Simulation summary

compound & symmetry & functional & result \\
\hline
(100) Cd$_{2}$GeSiP$_{4}$ surface & I$\bar{4}$ & r2SCAN & surface energy 0.94 J/m² \\
Ba$_{2}$HfS$_{4}$ & I4/mmm & HSE06 with spin-orbit coupling where it matters, at 300 K & density-of-states mass of the holes in HSE06 2.12 mₑ; density-of-states mass of the electrons in HSE06 0.90 mₑ \\
PbCl2-type BaBrCl & Pnma & PBEsol, with HSE06's band energies & acoustic phonons' share of the electrons' resistance, to the nearest 5% 5 %; momentum relaxation time of electrons 4 fs; electron mobility from full matrix elements, along the best axis 10 cm²/(V s); size of the Seebeck coefficient with 10¹⁸ electrons per cm³, by that model 470 μV/K; electrons' density-of-states mass on HSE06's bands 0.85 mₑ; acoustic phonons' share of the holes' resistance, to the nearest 5% 5 % \\
(0001) LaRhI surface & P$\bar{3}$m1 & r2SCAN & ionization potential 4.83 eV \\
La$_{2}$Bi$_{2}$O$_{7}$ & Fd$\bar{3}$m & r2SCAN & least plasma energy over polarisations 1.74 eV; ratio of the second-greatest to the greatest of the three principal plasma energies 1; share of sunlight that a flat surface absorbs 80 %; transmittance of daylight through a film 10 nm thick 85 %; plasmonic quality −ε1/ε2 at 633 nm 0.00; reflectance at 633 nm 15 % \\
Ti$_{3}$SnO$_{8}$ & P2 & r2SCAN, of the electrons alone, at long wavelengths & birefringence 0.170; refractive index 2.425 \\
Sc4Bi3Te & Cmmm & r2SCAN & energy of formation -0.96 eV per atom \\
SmAu2Si2 & I4/mmm & r2SCAN & energy of formation -0.65 eV per atom \\